First-principles data

1. clean GaAs(001) with the c(4×4)β reconstruction, neutral Be atom on Ga's site, 1.28 nm² supercell: RPBE//r²SCAN+rVV10 (remark: r2SCAN+rVV10 missed its lab check) segregation energy from the ninth atomic layer to the third atomic layer (negative if favourable) -0.03 eV, segregation energy from the ninth atomic layer to the fifth atomic layer (negative if favourable) 0.14 eV, segregation energy from the ninth atomic layer to the seventh atomic layer (negative if favourable) 0.06 eV